Calculated properties

Task: estimate the LAK result for Ca2InTaO6 (space group I4/m) (cell parameters taken from Sr2InTaO6) (remark: doubtful).
Answer: reciprocal of the direction-averaged inverse hole effective mass 7.409 m0

Task: estimate the DFT-PBEsol result for Mn2CoNiP2 (space group P21/m) ([001], [010] shear strain component = +4.5%).
Answer: DOS near EF (about ±0.4 eV) 0.589 states/eV per atom, degree of spin polarisation around EF -39.26 %, maximum local spin moment 2.360 μ_B, strain energy Es 7.923 meV/atom and stress in shear 5.175 GPa

Q: What does DFT-r2SCAN give for tetramanganese nitride (space group Pm-3m)?
A: The magnetization M is 2.16 Bohr magnetons per atom.
Experiment gives it a saturation moment per atom of 0.192 μB (0 K).

Task: estimate the DFT-PBE result for Mn2SbBi (space group P-6m2).
Answer: lattice parameter a 4.205 angstrom, c lattice constant 5.700 angstrom, mass density 8.384 g cm⁻³ and mean nearest-neighbor separation 2.784 angstrom